First-principles data

compound	system	functional	remark	ΔE_ads relative to the clean surface (positive = weaker adsorption) [eV]
Si3H8* on Si-terminated RhSi(011) (MnP prototype, b < a < c) at a preadsorbed Cl coverage of 7.6 nm⁻²	in-plane cell area 1.58 nm²	RPBE//rev-vdW-DF2	the same calculation in rev-vdW-DF2 missed its lab check on clean surfaces; an adsorbed state may be short-lived; it may split as it lands; it binds differently on the clean surface	0.03
Co(Me-amd)2 adsorbed on Si-terminated CoSi2(111) precovered with 6.1 Co per nm²	1.49 nm² cell, Me-amd: N,N'-dimethylacetamidinate	rev-vdW-DF2	this method missed its lab check on clean surfaces; it binds differently on the clean surface	-0.06